{"compound": "MgCu5", "space_group": "C2/m", "system": "(100) surface, 11.6 Å film", "method": "PBEsol", "density of states within about 0.2 eV of the Fermi level [states/eV per atom]": 0.356}